compound  space group  functional  net moment [μB per atom]
Li2IBr  I-42d  r2SCAN+rVV10  0.0
tetragonal NiMn2O6  P42/mnm, tetragonal  r2SCAN+U  0.0
rhombohedral KMg4P3  R-3m, rhombohedral  DFT-r2SCAN  0.0
tetragonal ScWC  P4/nmm, tetragonal  DFT-PBE  0.0
LiTlCl2  I4/mcm  DFT-r2SCAN  0.0
monoclinic KAgCrF6  P2/m, monoclinic  r2SCAN+U  0.0
NiS2O7  C2  r2SCAN+U  0.0
tetragonal LuTaO4  P4/nbm, tetragonal  DFT-r2SCAN  0.0